Formula; Symmetry; Case; Method; Remark; ¹⁴N isotropic hyperfine coupling constant [MHz]; Axial part b of the ¹⁴N hyperfine interaction (A∥ = a_iso + 2b) [MHz]
wurtzite AlN; P6_3mc; Tc_Al, charge -1, spin 5/2, about C3v symmetry, nucleus: N with 4 Al at 1.89 to 1.90 Å, 3.16 Å from the atom with the most spin; r2SCAN on HSE06 geometries; in a test radical the isotropic part was over 25% off the all-electron value; 2.55; 0.37